r²SCAN gives K5CdF8 (I-4) an average Bader charge of K of 0.88 e, an average Bader charge of Cd of 1.50 e and an average Bader charge of F of -0.74 e.